DFT results

the surface reaction CH3NH* → CH3N* + H* on the Si-terminated MnP-type RhSi(011) surface (axes b < a < c) was studied in rev-vdW-DF2 (remark: this method missed its lab check), where its intrinsic activation energy of the surface step, from the adsorbed reactant equals 1.65 eV.
the reaction Ru(chd)(CO)3* → Ru(CO)3* + chd* on Ru(0001) precovered with 5.0 O per nm² (1.59 nm² cell, chd: 1,3-cyclohexadiene) was studied in optB88-vdW//rev-vdW-DF2 (remark: the same calculation in rev-vdW-DF2 missed its lab check on clean surfaces' barriers; the path may rise further; only an estimate, as no saddle converged), where its intrinsic activation energy of the surface step, from the adsorbed reactant equals 2.70 eV.